## wurtzite aluminum nitride, point defect Sb$_{\mathrm{Al}}$, direction-averaged, at a neutral defect density of 1e20 cm^-3
PBEsol (partly with r2SCAN force constants) + T-matrix and Boltzmann transport results
remark: the same calculation in r2SCAN missed its lab check
lattice thermal conductivity at 200 K: 114 W/(m K)
lattice thermal conductivity at 400 K: 78.1 W/(m K)
lattice thermal conductivity at 600 K: 59.6 W/(m K)

## OH-covered amorphous InGaZnO$_4$ (6.9 nm⁻²), etch step *In + *OH + HF(g) → *In-F + H2O(g) (HF turning OH into H2O, with its F going to In), simulation cell with a 1.16 nm² cross-section parallel to the surface
HSE06-D3(BJ)//r2SCAN+rVV10 results
remark: not checked against measurements; a higher saddle may lie on the way; one patch of a glass that a learned potential made; the saddle covers only a later part of the step; the surface is metastable, as it has a lower form
activation barrier (from the start of the path): 0.05 eV
transition-state energy (relative to the separated reactants): -0.95 eV
overall barrier (largest rise from any state to a later one, desorption included): 0.61 eV

## HBr adsorbed on Cl-terminated Si(100)-(2×1) with one Cl per dimer atom, not dissociated, surface concentration 0.85E14 cm-2
r2SCAN+rVV10 results
deformation energy of the surface: 0.00 eV
deformation energy of the adsorbate: 0.00 eV
interaction energy of the deformed adsorbate and surface: -0.17 eV
nonlocal dispersion term of the adsorption energy: -0.09 eV
zero-point energy change on adsorption: 0.01 eV
highest harmonic wavenumber of the adsorbate: 2613 cm-1

## Sn-doped BaTiO$_3$ perovskite (1 Sn replacing Ti per 8 f.u.), R3m phase, no external stress, a ≤ b ≤ c in pseudocubic notation
r2SCAN+rVV10 results
remark: not checked against measurements; includes local shifts around the defects
mean polar displacement of Ti along a: 0.099 Å
mean polar displacement of Ti along b: 0.099 Å
mean polar displacement of Ti along c: 0.099 Å

## a free-standing (101) film of 8 cation layers cut from polar orthorhombic (Pca21) HfO2, polar axis c, 1×2 cell, with 1 × (O²⁻ added on the positive face and O²⁻ taken off on the negative face) per 73 Å² cell
r2SCAN+rVV10 results
remark: not checked against measurements
change from the bulk in the spacing between cation layers 7 and 8 (counted from the polarization's positive face): -8.5 %

## amorphous Si$_3$N$_4$ surface with 4.3 NH$_2$ nm⁻² and 4.3 NH nm⁻², bis(diethylamino)silane adsorbed, A = 2.33 nm², P = 10 Pa
transition-state theory on HSE06-D3(BJ)//r2SCAN+rVV10 results
remark: not checked against measurements; one patch of a glass that a learned potential made; the slab has a lower form
log10 of the equilibrium fractional coverage by the intact molecule, ignoring reactions (250 °C): -6.0

## gas-phase reaction WCp(CO)2(NO) → WCp(CO)2 + NO
a collision-limit estimate on PBE0-D3(BJ) results
remark: not checked against measurements; a ground state's spin is unsure
log10 of an upper bound on the high-pressure rate constant in s⁻¹ (200 °C): -23.3
log10 of an upper bound on the high-pressure rate constant in s⁻¹ (300 °C): -15.8
log10 of an upper bound on the high-pressure rate constant in s⁻¹ (400 °C): -10.5

## single Ag adatom on Ru(0001), with a quarter layer of O in hcp hollows (2×2), not reacted with the substrate
PBEsol results
remark: the same calculation in r2SCAN+rVV10 missed its lab check
binding energy against the free atom (positive if bound): 2.51 eV

## cleavage of the Si–O bond in Si(CH$_3$)$_2$(OH)-OH, a molecular model of low-k organosilicate glass, by aqueous HF, 3 additional explicit water molecules, 1 M etchant, associative mechanism
DLPNO-CCSD(T)/CBS//B3LYP-D4 plus ωB97M-V/SMD solvation results
remark: this method missed its lab check
Gibbs energy of the reactant complex relative to the separated reactants (25 °C): 24.1 kJ/mol
Gibbs energy of the first transition state relative to the separated reactants (Si-F forms and 3 H transfers, 25 °C): 98.7 kJ/mol
Gibbs energy of the intermediate relative to the separated reactants (adduct, 25 °C): 92.7 kJ/mol
Gibbs energy of the product complex relative to the separated reactants (25 °C): -5.5 kJ/mol

## reaction Rh(CH3C(O)CHC(CH2)O)(acac)* → Rh(acac)* + CH3C(O)CHC(CH2)O* on Rh(111) precovered with 2.5 I per nm², 1.57 nm² cell, acac: acetylacetonate
r2SCAN+rVV10//rev-vdW-DF2 results
remark: the same calculation in rev-vdW-DF2 missed its lab check on clean surfaces' barriers; DFT didn't follow the whole path; the slab's lower magnetic state isn't used; the clean surface's cell may differ in width; the clean surface's value is doubtful
energy of the transition state less that on the clean surface, both relative to the gas: 0.49 eV

## free-standing (011) slab of polar orthorhombic (Pca21) ZrO$_2$ with 8 cation layers, c as polar axis, F⁻ bound to the positive polar surface and F on O sites of the negative one, areal density 2 per 38 Å² each
PBEsol on r2SCAN+rVV10 geometries results
remark: not checked against measurements
energy of the crystal that it was cut from relative to the bulk monoclinic (P21/c) phase: 52.3 meV per cation

## clean α-Al$_2$O$_3$(0001) surface, C atom (bonded to 2 O, and to O of the surface) of intact adsorbed CO2, surface coverage 0.73 nm⁻²
HSE06 ΔSCF on r2SCAN+rVV10 geometries results
remark: less sure, as electrons probably drifted into a level that the hole pulls down
core-level C 1s binding energy (from the vacuum level of the adsorbate-free surface, calibrated to one measured line): 296.14 eV